Simulation summary

When ZrTeS [P3m1, No. 156] is calculated with HSE06 hybrid DFT, the calculated E_g^dir is 0.85 eV. We ran r2SCAN meta-GGA on Ca6ZrO8 [Fm-3m] and found that its maximum directional lattice thermal conductivity at 600 K from the Boltzmann transport equation with r2SCAN is 3.75 W m⁻¹ K⁻¹. We ran r2SCAN meta-GGA on the barium indium fluoride BaIn₂F₈ [C2/m, No. 12] and found that its mean atomic volume is 12.9 Å3/atom. When ordered BeTe₀.₅S₀.₅ [I-42d, No. 122] is calculated with PBEsol, with HSE06's band energies, the electron weighted mobility μ_w (mobility × DOS mass^(3/2)) is 180 cm2/V·s, the hole weighted mobility μ_w (mobility × DOS mass^(3/2)) is 120 cm2/V·s, the hole mobility perpendicular to the c axis in a tetragonal, trigonal or hexagonal crystal is 190 cm2/V·s, the μ_e ∥ c in a uniaxial crystal is 310 cm2/V·s and the ambipolar mobility is 313 cm2/V·s.